Calculated properties

Ba6SrYb2Al6O18 (R-3m), temperature: 600 by DFT-r2SCAN → largest eigenvalue of κ_lat (r2SCAN, phonon BTE, T = 600 K) 0.94 W/(m K), directionally averaged lattice thermal conductivity κ_l at 600 K for a monoisotopic composition (Peierls–Boltzmann equation, r2SCAN) 0.90 W/(m K), four-phonon contribution to the total scattering rate of heat-carrying phonons at 600 K (BTE, r2SCAN) 25.0 %, cutoff MFP giving half of the total lattice thermal conductivity at 600 K by the BTE with the r2SCAN meta-GGA 4.1 nm, aa component of the lattice thermal conductivity tensor at 600 K (BTE with r2SCAN force constants) 0.94 W/(m K), b-axis κ_l at T = 600 K obtained by solving the BTE with the r²SCAN functional 0.94 W/(m K)